BaSrGa₄O₈ [P3̄1m]
functional: r2SCAN with spin–orbit coupling
valence-band spin splitting: 0.00 meV
k-linear spin-splitting coefficient of the valence band: 0.00 eV Å
spin splitting ΔCB: 0.00 meV
linear spin-splitting coefficient of the conduction band: 0.00 eV Å

NaRa₂ReO₆ [Fm3̄m]
functional: hybrid DFT (HSE06)
computed E_gap: 3.4 eV

Li₃Ce₂AgSe₆ [C2/m]
functional: DFT (r2SCAN)
mean atomic volume: 23 Å³ per atom

Ag₆Au₅Zn [C2/m]
functional: DFT (r2SCAN)
CIELAB lightness L*: 96
a* value: -10
b* (CIELAB color): 30
CIELAB chroma C*: 32

Ti₃Ru₂Sn₃ [P6̄2m]
functional: DFT (r2SCAN)
nearest-neighbour Ti–Ru distance: 2.71 Å
nearest-neighbour Ru–Sn distance: 2.77 Å

C₈H₆Br₄ [P2₁/c]
functional: hybrid DFT (HSE06)
computed minimum vertical gap between the valence and conduction bands: 4.16 eV
computed E_gap with SO coupling: 4.10 eV

LaCu₂Al₂ [I4/mmm]
functional: DFT (r2SCAN)
3p orbital population per Al atom (occupied states): 2.5
DOS-weighted average of E − EF over occupied Al 3p states: -2.37 eV

CuP2 [P21/c]
functional: DFT (r2SCAN)
band gap pressure coefficient: 2.4 meV/GPa
computed band-gap deformation potential dE_g/d ln V: -0.23 eV
computed dE_g^dir/d ln V: 0.09 eV
bulk modulus under hydrostatic loading: 98.6 GPa

BaYFe₄O₇ [P2₁]
functional: r2SCAN+U shifted to the HSE06 gap
refractive index (589 nm, 41° from c): 2.15
refractive index for 589 nm light polarised at an angle of 42° to the a-axis: 2.25
refractive index along the b axis at 589 nm: 2.28

Ba2Zn5Ga3 [P-4m2]
functional: DFT (r2SCAN)
unscreened free-carrier plasma energy ħω_p: 4.50 eV
lowest principal unscreened plasma frequency: 3.68 eV
ħω of the lowest plasmon: 11.05 eV
plasmonic FOM (−Re ε/Im ε) at 633 nm: 0.21
opaque-surface solar absorptance α_sol: 37 %
light transmittance τv of a 10 nm layer: 23 %

BaSrPt₈B₂ [P6/mmm]
functional: DFT (r2SCAN)
interband part of Im ε(ω) at a photon energy of 0.5 eV: 42
interband part of Im ε(ω) at a photon energy of 0.75 eV: 35
interband part of Im ε(ω) at a photon energy of 1 eV: 32
interband part of Im ε(ω) at a photon energy of 1.25 eV: 37
interband part of Im ε(ω) at a photon energy of 1.5 eV: 26
interband part of Im ε(ω) at a photon energy of 2 eV: 20

Co6Si2B [P-62m]
functional: DFT (r2SCAN)
net magnetic moment μ: 0.0 μB/atom

La₅YP₆ [C2/m]
functional: r2SCAN+rVV10
5d orbital population per La atom (occupied states): 1.9
4f orbital population per La atom (occupied states): 0.2
DOS-weighted average of E − EF over occupied La 4f states: -1.20 eV
4d orbital population per Y atom (occupied states): 1.8
3p orbital population per P atom (occupied states): 4.0
DOS-weighted average of E − EF over occupied P 3p states: -1.59 eV

Sc(NO₃)₃·5H₂O [P1̄]
functional: hybrid DFT (HSE06)
computed E_gap: 5.4 eV

Ba₃Zn₂In₂Ge₄ [P3̄m1]
functional: DFT (r2SCAN)
size of the In NMR quadrupolar coupling CQ: 92.3 MHz
highest ν_NQR(In): 15.4 MHz

SrRhV₂O₈ [P3̄m1]
functional: DFT (r2SCAN)
ρ × λ (worst axis): 403 ×10⁻¹⁶ Ω m²
transport spin polarization: -100 %

CsLiAs [C2/m]
functional: r2SCAN+rVV10
mean atoms-in-molecules (AIM) basin volume for Cs: 39.9 Å³
mean atoms-in-molecules (AIM) basin volume for Li: 3.8 Å³
mean atoms-in-molecules (AIM) basin volume for As: 42.7 Å³

SrRh₆Ge₄ [P6̄m2]
functional: DFT (r2SCAN)
Bader partial charge averaged over Sr sites: 1.36 e
Bader partial charge averaged over Rh sites: -0.41 e
Bader partial charge averaged over Ge sites: 0.28 e

LiCuInF₆ [P4₂nm]
functional: DFT (r2SCAN)
formation energy per atom: -2.6 eV atom⁻¹

Nb3WMo6 [P21/m]
functional: DFT (r2SCAN)
Bader partial charge averaged over Nb sites: 0.62 e
Bader partial charge averaged over W sites: -0.16 e
Bader partial charge averaged over Mo sites: -0.28 e

CaLaMg4 [Imm2]
functional: DFT (r2SCAN)
volume-normalised absorption cross-section of a small spherical particle in water over 400–700 nm: 33 μm²/μm³
volume-normalised absorption cross-section of a small spherical particle in water over 700–1350 nm: 4.7 μm²/μm³

SrCaAu4Zn2 [R-3m]
functional: DFT (r2SCAN)
mean atomic volume: 22 Å³ per atom

lithium manganese silicate [Pc]
functional: hybrid DFT (HSE06)
computed minimum vertical gap between the valence and conduction bands: 4.87 eV

Na₃Mn₃FeS₈ [R3̄m]
functional: DFT (r2SCAN)
net magnetic moment μ: 0.4 μB/atom